First-principles data

1. PdAg4Sn in C2/m, (010) surface, 8.5 Å film: PBEsol surface formation energy 1.04 J m⁻²
2. triclinic PdSi₃P₂ in P1: TM theoretical occupied-unoccupied gap 0.000 eV
3. monoclinic Sn₃Ag₂Se₈ in C2/m: r2SCAN cell volume per atom 26.2 Å³ per atom
4. tetragonal Ni₃Co₅Fe₈ in P4mm: r2SCAN+rVV10 (remark: doubtful: it includes the strain energy of another functional's geometry) heat of formation -0.13 eV per atom
5. orthorhombic Bi₂OSF₂ in Pmc2₁, (110) surface, thickness t = 6.9 Å: PBEsol mean distance to the closest neighbouring atom 2.331 Å, distance between the top and bottom atomic planes of the slab 5.612 Å, smallest interatomic separation 2.175 Å
6. orthorhombic Ir₄La₃P₄ in Immm, neutral La self-interstitial (Laᵢ), 33-atom host supercell, chemical potentials taken from the elemental phases: HSE06 (remark: doubtful: it includes the strain energy of another functional's geometry) defect formation enthalpy ΔH_f 4.30 eV
7. Sr2TiCrO6 in Fm-3m, Cl substituting for O, 1 in 24: r2SCAN density of electronic states g(E) within roughly 0.4 eV on either side of the Fermi level 0.133 states/eV per atom, spin polarisation in the vicinity of the Fermi level 99.92 %, net spin magnetic moment per cell 9 μ_B, maximum site-projected spin moment 2.179 μ_B
8. Mo3MnAl2C2 in Cm: r2SCAN density of electronic states g(E) within roughly 0.4 eV on either side of the Fermi level 0.481 states/eV per atom, spin polarisation in the vicinity of the Fermi level -11.15 %, maximum site-projected spin moment 2.422 μ_B
9. tetragonal In₂Ti₆N in P4/mmm: r2SCAN heat of formation -0.62 eV per atom
10. rhombohedral Al₂In₄N₃AsP₂ in R3: PET-OMat-S (machine-learned potential) compression modulus 79 GPa
11. tetragonal CuTlF₃ in I4/mcm, (100) surface, thickness t = 8.9 Å: HSE06 (remark: doubtful: it includes the strain energy of another functional's geometry) surface formation energy 0.17 J m⁻²
12. orthorhombic AlAuLa in Imm2, (100) surface, thickness t = 6.9 Å: PBEsol work function φ 3.53 eV